## cesium yttrium scandium sulfide (Cs2YScS4) (P-3m1)
PET-OMat-S (machine-learned potential) results
bulk elastic modulus: 43 GPa

## RbAu3Si (R3m)
N12 results
bulk elastic modulus: 65 GPa

## Cs2GeCl5Br (I4mm)
PET-OMat-S (machine-learned potential) results
bulk elastic modulus: 8 GPa

## TaIrPtNi intermetallic (I-4m2)
MACE-MPA-0 (machine-learned potential) results
bulk elastic modulus: 280 GPa